First-principles data

clean 2×1-reconstructed Si(001) with two top layers of Ge, neutral Bi atom on Si's site, 2.36 nm² surface cell; r2SCAN+rVV10 (remark: includes a rearrangement of the surface; the reference's carrier lies at the surface, so it depends on that one's depth); average Bi bond length to host neighbours, layer 3 (under a dimer row) 2.78 Å